Simulation summary

rev-vdW-DF2 run on Hf(NH)F₂(a) → HfF₂(a) + NH(a), HfN(100), Hf/N termination finished: Hf-N distance in the transition state (breaking bond) = 3.46 Å, magnitude of the transition state's imaginary frequency (rigid slab) = 137 cm-1, net Bader charge on the adsorbate in the transition state = -1.29 e, zero-point correction to the forward barrier = -0.04 eV